With r2SCAN, we obtain for B2 IrAl (No. 221) a mean formation energy of a set of vacancies of 0.11 eV.
Calculations on monoclinic Hg2Mn3O8 (No. 12) with r2SCAN+U yield a net magnetization of 0.0 Bohr magnetons per atom.
Calculations on the (10-17) face of rhombohedral SrAcS2 (No. 166) with r2SCAN yield an E_vac − EF of 2.4 eV.
Calculations on RhCuGa2 (P4222) with r2SCAN+rVV10 yield an atomic volume of 13 Å³/atom.
Measurements on C (P63/mmc) find a mean surface energy of 0.11 J/m² (graphite, powder). With r2SCAN+D4, we obtain for graphite (carbon) (No. 194) an elongation of the Wulff shape of 1, a flatness of the Wulff polyhedron of 26.85, a largest {hkl} Wulff area fraction of 91 %, a surface energy weighted by Wulff facet area fractions of 0.50 J/m² and a Wulff shape sphericity Ψ of 0.25.
Calculations on the (211) face of tetragonal NbMo7 (No. 123) with r2SCAN yield a surface energy γ of 3.3 J/m².
Calculations on PtSnO4 (Pnma) with r2SCAN+rVV10 yield an atomic volume of 12 Å³/atom.
Calculations on Ta2Nb2Si2C3 (P63/mmc) with r2SCAN yield an elastic shear modulus of 121 GPa and a Young's modulus of elasticity of 309 GPa.
As measured, CoSi (P213) has a work function of 4.87 eV (polycrystal). Calculations on the (100) face of ε-cobalt monosilicide (no spin) with r2SCAN+rVV10 yield an E_vac − EF of 4.6 eV.
With r2SCAN+U, we obtain for monoclinic CuMn2AlO6 (No. 15) a formation energy per atom of -2.0 eV/atom.
With r2SCAN, we obtain for rhombohedral Lu6Os6Ga16Si (No. 160) a density of 11.06 g/cm^3, a ΔE vs. competing phases of 54 meV atom⁻¹, a cohesive energy of 4.80 eV/atom and a density of states at the Fermi level of 0.35 per eV per atom.
With r2SCAN+rVV10, we obtain for monoclinic Sr2Mg3Se5 (No. 12) an elastic shear modulus of 33 GPa and a Young's modulus of elasticity of 83 GPa.
With r2SCAN+rVV10, we obtain for Hg2Cd2TeSe3 (P-4m2) an atomic volume of 30 Å³/atom.
Calculations on cubic nickel dioxide (NiO2) (No. 227) with r2SCAN+U yield an elastic shear modulus of 73 GPa and a Young's modulus of elasticity of 182 GPa.
Calculations on kotoite-type cadmium orthoborate with r2SCAN yield a density of 5.82 g/cm^3, a ΔE vs. competing phases of -11 meV atom⁻¹ and a cohesive energy of 4.89 eV/atom.
Calculations on the (0001) surface of Co3GaGe2 (P6/mmm) (slab: large) with r2SCAN yield a r²SCAN ΔE_ads(H) of -0.70 eV, a r2SCAN-calculated adsorption energy E_ads for CH3 of 0.37 eV and a r2SCAN adsorption energy of H relative to that of CH3 of -1.07 eV.
Calculations on the (210) face of monoclinic Ca7CuZn8O16 (No. 4) with r2SCAN yield a surface energy γ of 1.2 J/m².
With r2SCAN, we obtain for InGaAs2 (I-42d) an elastic shear modulus of 37 GPa and a Young's modulus of elasticity of 93 GPa.
Calculations on trigonal Mg4Re2Te3O20 (No. 147) with r2SCAN+rVV10 yield a net magnetization of 0.0 Bohr magnetons per atom.
Calculations on Y3NpGe3 (R3c) with r2SCAN yield a density of 6.83 g/cm^3, a cohesive energy of 4.96 eV/atom and a density of states at the Fermi level of 0.084 per eV per atom.
With HSE06, we obtain for Ba4Hf3O9F2 (P4/nmm) a computed Eg (direct) of 5.33 eV.
With r2SCAN+rVV10, we obtain for orthorhombic calcium thiosilicate (Ca2SiS4) (No. 62) a density of 2.30 g/cm^3, a ΔE vs. competing phases of -33 meV atom⁻¹ and a cohesive energy of 4.86 eV/atom.
Calculations on trigonal NiPdAlGe2 (No. 156) with r2SCAN yield a density of 7.28 g/cm^3, a ΔE vs. competing phases of 252 meV atom⁻¹, a cohesive energy of 4.24 eV/atom and a density of states at the Fermi level of 0.63 per eV per atom.
With PBEsol, we obtain for hexagonal Hf2Zr4Pb2SnC4 (No. 187) an atomic volume of 17 Å³/atom.
Calculations on monoclinic MgMn3Au2Te12 (No. 6) with r2SCAN (remark: the magnetic order is undecided) yield a maximum magnetic moment on an individual atom of 4.27 Bohr magnetons, a magnetization of 0.29 T, a magnitude of the spin polarization at the Fermi level of 84 % and an energy of the lowest non-ferromagnetic order relative to the ferromagnetic state of 1 meV per magnetic atom.
With r2SCAN, we obtain for the (110) face of tetragonal TlGaTi4O10 (No. 87) (remark: may be polar) a surface energy γ of 0.9 J/m².
With r2SCAN, against HSE06's band edges, we obtain for a Sb dopant on a Te site (Sb_Te) in monoclinic Rb2CuNbOTe3 (No. 14) an acceptor transition level relative to the valence band maximum of 1.31 eV and a deepest defect level measured from the nearest band edge of 0.81 eV.
Calculations on the (20-25) surface of TlBa2TaO6 (R-3) with r2SCAN (remark: may be polar) yield a surface energy γ of 1.1 J/m².
With r2SCAN, we obtain for hexagonal Nb2VN3 (No. 189) a compression modulus of 329 GPa.
With r2SCAN, we obtain for the (110) face of cubic ZrCu4Zn (No. 216) a surface energy γ of 1.9 J/m².
Calculations on the (11-20) face of hexagonal Ni2Sn (No. 194) (no spin) with PBEsol yield an E_vac − EF of 4.6 eV.
Calculations on monoclinic MoSi2O7 (No. 9) with r2SCAN yield a net magnetization of 0.0 Bohr magnetons per atom.